Computed values

| formula | case | functional | remark | energy relative to 0.25 perovskite SrTiO3 + 0.75 perovskite CaTiO3 [meV per formula unit] |
|---|---|---|---|---|
| (111) SrTiO3/CaTiO3 perovskite SL | period of 1 + 3 cation planes, relaxed to zero stress | HSE06 on r2SCAN+rVV10 geometries | not checked against measurements | 51.9 |